formula, case, theory, remark, Fermi contact coupling A_iso of ¹⁷O [MHz], oxygen-17 principal hyperfine parameter A of smallest magnitude [MHz], ¹⁷O HFC tensor principal value of intermediate magnitude [MHz], largest-magnitude principal component of the oxygen-17 hyperfine interaction [MHz]
low-density amorphous structure of InGaZnO4 at 5.24 grams per cubic centimetre, "O atom (neighbours Ga at 1.83 Å (which has 4 O), Zn at 1.88 Å (2 O), In at 2.14 Å (5 O); 2.95 Å from the defect) at an O vacancy holding one H (charge 0; as H on metal; the missing O was bonded to 2 In, 1 Ga and 1 Zn; nearest metals Zn at 1.7 Å, Ga at 1.9 Å, In at 2.3 Å, In at 2.6 Å and In at 3.9 Å)", r2SCAN, not checked against measurements; a learned potential made the glass; this form is never the stable one in HSE06, -11.2, -4.9, -5.1, -23.6
amorphous Ga-Zn oxide (Ga:Zn = 1:1), "O atom (neighbours Ga at 1.90 Å (which has 4 O), Zn at 1.99 Å (4 O), Zn at 2.00 Å (4 O), Zn at 2.04 Å (3 O); 3.24 Å from the defect) at an O vacancy with one H 2.5 Å away (charge 0; as H on metal; the missing O was bonded to 1 Ga and 2 Zn; the metals nearest to the vacant site are Ga at 1.6 Å, Zn at 1.7 Å, Zn at 2.3 Å, Ga at 3.2 Å and Ga at 3.4 Å)", HSE06 on r2SCAN geometries, not checked against measurements; a learned potential made the glass; this form is never the stable one in HSE06, -27.3, -19.8, -19.9, -42.2